Calculated properties

8-formula-unit CaTiO$_{3}$ perovskite supercell with 7 Hf substituted for Ti, one quasi-random cell, stress-free, space group P-1, pseudocubic axes a ≤ b ≤ c / DFT (PBEsol) (remark: the same calculation in r2SCAN+rVV10 missed its lab check) / wavenumber of the soft transverse optical phonon polarised along a 80 cm-1 / soft-mode frequency (E ∥ b) 235 cm-1 / soft-mode frequency along the c axis 235 cm-1 / ratio of the soft-mode dielectric strength to the ionic permittivity along a 0.13 / Δε$_{soft}$/ε$_{ion}$ along b 0.10 / soft-mode fraction of the ionic dielectric constant along c 0.13
rutile TiO2 with 2 Zr for Ti in 8 formula units, one quasi-random cell, stress-free, space group P1, the ideal rutile cell's axes a ≤ b / r2SCAN+rVV10 (remark: this method missed its lab check; the cell is polar, so this may be a frozen ferroelectric's response; undoped rutile TiO2 comes out much too soft) / wavenumber of the soft transverse optical phonon polarised along a 58 cm-1 / soft-mode frequency (E ∥ b) 45 cm-1 / soft-mode frequency along the c axis 188 cm-1 / ratio of the soft-mode dielectric strength to the ionic permittivity along a 0.15 / Δε$_{soft}$/ε$_{ion}$ along b 0.33 / soft-mode fraction of the ionic dielectric constant along c 0.64
rutile-phase TiO$_{2}$ containing 1 Zn in place of Ti and 1 vacant O site per 16 formula units, lowest arrangement found, stress-free, space group Cm, the ideal rutile cell's axes a ≤ b / DFT-LDA (remark: the same calculation in r2SCAN+rVV10 missed its lab check; the cell is polar, so this may be a frozen ferroelectric's response; undoped rutile TiO2 comes out much too soft) / wavenumber of the soft transverse optical phonon polarised along a 68 cm-1 / soft-mode frequency (E ∥ b) 68 cm-1 / soft-mode frequency along the c axis 63 cm-1 / ratio of the soft-mode dielectric strength to the ionic permittivity along a 0.25 / Δε$_{soft}$/ε$_{ion}$ along b 0.25 / soft-mode fraction of the ionic dielectric constant along c 0.43
perovskite SrTiO3 with 3 Ca for Sr in 8 formula units, one quasi-random cell, stress-free, space group Pm, pseudocubic axes a ≤ b ≤ c / r2SCAN+rVV10 (remark: this method missed its lab check; the perovskite cell's tilts and polarity may come from its cation order; the cell is polar, so this may be a frozen ferroelectric's response; omits the quantum motion that keeps real SrTiO3 non-polar) / wavenumber of the soft transverse optical phonon polarised along a 64 cm-1 / soft-mode frequency (E ∥ b) 80 cm-1 / soft-mode frequency along the c axis 157 cm-1 / ratio of the soft-mode dielectric strength to the ionic permittivity along a 0.85 / Δε$_{soft}$/ε$_{ion}$ along b 0.24 / soft-mode fraction of the ionic dielectric constant along c 0.10
perovskite CaTiO$_{3}$ with 1 N and 1 F both substituting for O per 8 formula units, lowest arrangement found, stress-free, space group P1, pseudocubic axes a ≤ b ≤ c / DFT-LDA (remark: the same calculation in r2SCAN+rVV10 missed its lab check; functionals disagree on how polar it is) / wavenumber of the soft transverse optical phonon polarised along a 197 cm-1 / soft-mode frequency (E ∥ b) 119 cm-1 / soft-mode frequency along the c axis 61 cm-1 / ratio of the soft-mode dielectric strength to the ionic permittivity along a 0.22 / Δε$_{soft}$/ε$_{ion}$ along b 0.22 / soft-mode fraction of the ionic dielectric constant along c 0.88
rutile TiO2, (100) film strained 50% of the way to the lattice of RuO2, space group Pnn2, the ideal rutile cell's axes / r2SCAN+rVV10 (remark: this method missed its lab check; functionals disagree on how polar it is; the cell is polar, so this may be a frozen ferroelectric's response; r2SCAN+rVV10 missed a lab check of how strain shifts anatase's soft mode; undoped rutile TiO2 comes out much too soft) / wavenumber of the soft transverse optical phonon polarised along a 110 cm-1 / soft-mode frequency (E ∥ b) 115 cm-1 / soft-mode frequency along the c axis 106 cm-1 / ratio of the soft-mode dielectric strength to the ionic permittivity along a 0.99 / Δε$_{soft}$/ε$_{ion}$ along b 0.98 / soft-mode fraction of the ionic dielectric constant along c 1
TiO$_{2}$ in the anatase structure, (101) film at +1% biaxial strain, space group C2/m, the ideal anatase cell's axes / DFT (PBEsol) (remark: the same calculation in r2SCAN+rVV10 missed its lab check; r2SCAN+rVV10 missed a lab check of how strain shifts anatase's soft mode) / wavenumber of the soft transverse optical phonon polarised along a 240 cm-1 / soft-mode frequency (E ∥ b) 200 cm-1 / soft-mode frequency along the c axis 320 cm-1 / ratio of the soft-mode dielectric strength to the ionic permittivity along a 0.80 / Δε$_{soft}$/ε$_{ion}$ along b 0.89 / soft-mode fraction of the ionic dielectric constant along c 0.99
8-formula-unit SrZrO$_{3}$ perovskite supercell with 6 Ba substituted for Sr, one quasi-random cell, stress-free, space group P21/m, pseudocubic axes a ≤ b ≤ c / DFT-LDA (remark: the same calculation in r2SCAN+rVV10 missed its lab check) / wavenumber of the soft transverse optical phonon polarised along a 76 cm-1 / soft-mode frequency (E ∥ b) 118 cm-1 / soft-mode frequency along the c axis 118 cm-1 / ratio of the soft-mode dielectric strength to the ionic permittivity along a 0.14 / Δε$_{soft}$/ε$_{ion}$ along b 0.31 / soft-mode fraction of the ionic dielectric constant along c 0.11